monoclinic IGZO (InGaZnO4) (P2/m), complex of a missing In atom and a Sn atom occupying a Ga lattice site, cations ordered, In site, first shell of 6 O with mean distance 2.19 Å, m_tot = 1 μB at q = -1 and 0 μB at q = -2 / DD-r2SCAN (remark: the same atoms are lower as another defect) / transition level above valence band (-1/-2): 1.90 eV / transition level below conduction band (-1/-2): 2.18 eV
aqueous cleavage of the Si-C bond of the corner unit SiH-CH2 of the Si4(CH2)6 cage, H-terminated at its other corners (cluster model of SiC), by HF2⁻, 3 extra explicit H2O, [etchant] = 1 M, direct route, no adduct / LC-ωPBE-D3(BJ)/SMD//B3LYP-D4 (remark: this method missed its lab check) / Gibbs energy of the reactant complex relative to the separated reactants (25 °C): 27.0 kJ/mol / Gibbs energy of the transition state relative to the separated reactants (Si-F forms, Si-C breaks and H transfer, 25 °C): 175.5 kJ/mol / Gibbs energy of the product complex relative to the separated reactants (25 °C): -42.4 kJ/mol
H interstitial at the (113) twin boundary of C54-type TiSi2, areal solute density 1/0.72 nm⁻², indices referred to a cell with a < b < c / RPBE (remark: not checked against measurements; the fracture surfaces are metastable; the host has moments that may be an artifact) / Rice-Wang change in the work of separation per solute atom (negative if embrittling) (solute at its most stable site on either fracture surface): -0.99 eV
amorphous indium zinc oxide with an atomic In:Zn ratio of 1:1, Zn atom (bonded to 4 O; 3.89 Å from the defect) at an O vacancy (charge +2; the missing O was bonded to 2 In and 2 Zn; nearest metals Zn at 2.1 Å, Zn at 2.2 Å, In at 2.3 Å, In at 2.8 Å and In at 3.3 Å) / r2SCAN meta-GGA (remark: not checked against measurements; a learned potential made the glass; without the cell's charged background, about 0.2 eV higher per unit of positive charge; with the core hole its sign may differ) / initial-state Zn 1s binding-energy shift (relative to its element's mean in the defect-free film): 0.23 eV / initial-state Zn 1s binding-energy shift (relative to the same atom without the defect): 0.11 eV